formula	symmetry	method	result
TiFeOsSi (titanium iron osmium silicide)	P3m1, no. 156	DFT-r2SCAN	calculated density 10.70 g/cm^3; decomposition energy (negative if stable) 48 meV atom⁻¹; cohesive energy 6.12 eV atom⁻¹
Li-Sr-Cd compound Li2SrCd2	I4/mmm, no. 139	r²SCAN+rVV10	calculated density 4.17 g/cm^3; decomposition energy (negative if stable) 57 meV atom⁻¹; cohesive energy 1.76 eV atom⁻¹; DOS at the Fermi level 0.60 per eV per atom
Ba2Mn2Sb2O	P63/mmc, no. 194	r²SCAN+rVV10	calculated density 5.64 g/cm^3; decomposition energy (negative if stable) -40 meV atom⁻¹; cohesive energy 4.23 eV atom⁻¹
Lu-Y-Rh compound LuYRh2	Fm-3m, no. 225	DFT-PBEsol	calculated density 10.41 g/cm^3; DOS at the Fermi level 0.41 per eV per atom
Zr-Nb compound ZrNb3	Fm-3m, no. 225	DFT-r2SCAN	calculated density 8.07 g/cm^3; decomposition energy (negative if stable) 94 meV atom⁻¹; cohesive energy 6.15 eV atom⁻¹; DOS at the Fermi level 1.74 per eV per atom
RuOsGe3	Pbcn	r²SCAN+rVV10	calculated density 11.16 g/cm^3; decomposition energy (negative if stable) -6 meV atom⁻¹; cohesive energy 5.71 eV atom⁻¹
LaIrAsO	P4/nmm	DFT-r2SCAN	calculated density 9.62 g/cm^3; decomposition energy (negative if stable) -84 meV atom⁻¹; DOS at the Fermi level 0.28 per eV per atom
Li3Au2I5	C222	r²SCAN+rVV10	calculated density 5.20 g/cm^3; decomposition energy (negative if stable) 57 meV atom⁻¹; cohesive energy 2.76 eV atom⁻¹